Calculated properties

1. Mo₃S₄Te₂ in P3m1, no. 156: r2SCAN+D3(BJ) ΔEf -0.72 eV per atom
2. Y₃CoGaS₇ in P6₃, no. 173, ferromagnetic order: SOGGA (remark: doubtful: it includes the strain energy of another functional's geometry) ΔEf -1.48 eV per atom